DFT results

At the r2SCAN meta-GGA level, the (11-26) surface of O3PbZr in R3c shows a surface energy σ of 1.1 J/m^2.

At the r2SCAN meta-GGA level, the (001) surface of Ga5Os2Si in Pnnm shows a surface energy σ of 1.2 J/m^2.

At the r²SCAN+rVV10 level, the (001) surface of MoSi2-type Al2Os shows a surface energy σ of 2.4 J/m^2.

According to r2SCAN meta-GGA, the (105) surface of As2Se7Sr10 in C2/m (remark: may be polar) has a surface energy σ of 0.5 J/m^2.

At the r2SCAN meta-GGA level, the (102) surface of Tl2TiO3 in Pnma shows a surface energy σ of 0.3 J/m^2.

At the r2SCAN meta-GGA level, the (20-1) surface of WNiPt in P21/m (no spin) shows a surface energy σ of 2.5 J/m^2.

At the r2SCAN meta-GGA level, the (111) surface of CaNa2O4Si in P2_13 shows a surface energy σ of 0.7 J/m^2.

At the r2SCAN meta-GGA level, the (10-13) surface of C2CuNb3S2 in P3m1 (remark: perhaps lowered by a distortion) shows a surface energy σ of 1.2 J/m^2.

At the r2SCAN meta-GGA level, the (100) surface of CaGe in P21/c shows a surface energy σ of 0.6 J/m^2.

According to r2SCAN meta-GGA, the (112) surface of B2O6Zn3 in Pnnm has a surface energy σ of 0.7 J/m^2.

According to r2SCAN meta-GGA, the (110) surface of Au3Cu4O12Pb in Im-3 has a surface energy σ of 1.1 J/m^2.

At the r2SCAN meta-GGA level, the (012) surface of BeGaAsTe in I212121 shows a surface energy σ of 0.6 J/m^2.

At the r²SCAN+rVV10 level, the (010) surface of FI13Nb6 in Aea2 shows a surface energy σ of 0.1 J/m^2.

According to r2SCAN meta-GGA, the (211) surface of Ca5HfMgO8 in Immm (remark: may be polar) has a surface energy σ of 1.4 J/m^2.

At the r²SCAN+rVV10 level, the (103) surface of CuI2Li in I-42d shows a surface energy σ of 0.3 J/m^2.

According to r2SCAN meta-GGA, the (001) surface of CaNdRu2Al2B in I4mm has a surface energy σ of 0.6 J/m^2.